Calculated properties

rhombohedral In₃AlCd₂O₈ [R3̄m] by r2SCAN+rVV10 => calculated smallest direct gap 1.726 eV
Nb2SbO7F [Cmmm], +3% biaxial strain in the (001) plane by DFT (r2SCAN) => calculated smallest direct gap 2.224 eV
monoclinic Te₂O₂SeS [Pm], -2% biaxial strain parallel to (001) by HSE06+D3 => calculated smallest direct gap 2.680 eV, median energy of the optical transitions 5.316 eV
Al2Ge2O7 [C2/m], at 9 GPa by hybrid DFT (HSE06) => calculated smallest direct gap 6.211 eV